{"formula": "amorphous SiO2 with a surface OH density of 4.1 nm⁻²", "case": "reaction O-H* + Si2H6 → O-SiH2(SiH3)* + H2 (first ligand exchange), 1.45 nm² cell", "xc": "HSE06-D3(BJ)//r2SCAN+rVV10 with a CCSD(T) cluster correction", "remark": "not checked against measurements; one patch of a glass that a learned potential made", "adsorption energy before reaction (negative if bound) [eV]": -0.62, "reaction energy (from the separated reactants to the separated products) [eV]": -1.10, "reaction energy (from the separated reactants to the adsorbed products, before desorption) [eV]": -1.15, "desorption energy of the gaseous product [eV]": 0.05}
{"formula": "otherwise H-passivated Si(001)-2×1 surface with non-rebonded SB steps", "case": "reaction SiH3Cl(g) → SiH2Cl* + H* (dissociative adsorption) at two neighbouring atoms of a step's edge (bare Si and bare Si), 4.73 nm² cell", "xc": "RPBE//r2SCAN+rVV10", "remark": "not checked against measurements", "adsorption energy before reaction (negative if bound) [eV]": 0.21, "reaction energy (from the separated reactants to the product) [eV]": -1.65}
{"formula": "Ge(100)-(2×1), with one H on each dimer atom", "case": "etch step (*Ge)2(*GeH)GeH + HBr(g) → (*Ge)2(*GeH)GeBr + H2(g) (HBr replacing H), 1.28 nm² cell", "xc": "HSE06-D3(BJ)//r2SCAN+rVV10 with a ωB97M-V cluster correction", "remark": "not checked against measurements", "adsorption energy before reaction (negative if bound) [eV]": -0.23, "reaction energy (from the separated reactants to the separated products) [eV]": -0.85, "reaction energy (from the separated reactants to the adsorbed products, before desorption) [eV]": -0.92, "desorption energy of the gaseous product [eV]": 0.07}